Calculated properties

r²SCAN+rVV10//rev-vdW-DF2 gives the reaction MoO2(CH3C(O)CHC(CH2)O)(acac)* → MoO2(acac)* + CH3C(O)CHC(CH2)O* on Mo(321) (acac: acetylacetonate) (remark: the same calculation in rev-vdW-DF2 missed its lab check; the barrier may be far too high, as the path may not begin at the reactant's lowest pose; an earlier saddle may be higher) an ETS − EIS, with the adsorbed reactant as initial state of 0.81 eV.
RPBE//rev-vdW-DF2 predicts that the H-elimination step cyclo[CCH(O)CH2CH2CHCH]* → cyclo[CCH(O)CH2CHCHCH]* + H* on an Ru(10-11) slab has an ETS − EIS, with the adsorbed reactant as initial state of 0.40 eV.
r²SCAN+rVV10//rev-vdW-DF2 gives the reaction COH* → CO* + H* on Rh(111) (remark: the same calculation in rev-vdW-DF2 missed its lab check; the slab's lower magnetic state isn't used) an ETS − EIS, with the adsorbed reactant as initial state of 1.05 eV.